Within SevenNet-l3i5 (machine-learned potential), CaAu2Zn5 (space group Immm) (remark: without LO-TO splitting) is found to have a top optical phonon of 192 cm⁻¹.
Within hybrid DFT (HSE06), a (100) slab of Al2Pt5Mg (space group I4/mmm) (t_film = 8.0 Å) is found to have a calculated band gap of 0.00 eV.
A (110) slab of Ga4Co5Cr (space group P4/mmm) (t_film = 8.0 Å) was studied in DFT (r2SCAN), where its calculated band gap equals 0.00 eV.
Pb2Sn2HgS5 (space group Cm) was studied in PET-OMAD-S (machine-learned potential), where its bulk modulus equals 38 GPa.
Within GW (G0W0 from r²SCAN), aluminate sodalite Al6Sr4O12S is found to have a calculated widest gap near the Fermi level of 5.667 eV and a calculated gap between filled and empty levels of 5.667 eV.
Within DFT (r2SCAN), Ga2InPt3La3 (space group Amm2) is found to have a density of 10.30 g/cm³, a mean distance to the nearest neighbour of 2.845 Å, a lattice constant a of 4.167 Å, a lattice constant b of 12.82 Å, a lattice constant c of 7.583 Å and a mean distance from Ga to its 12 nearest neighbours of 3.131 Å.
Within DFT (LDA), a (110) slab of InV2 (space group I4/mmm) (t_film = 11.2 Å) is found to have a work function of 4.74 eV.
Within DFT (LDA), Al5Cu2Co2Ir (space group C2/m) is found to have a density of states within about 0.4 eV of the Fermi level of 0.468 states/eV per atom.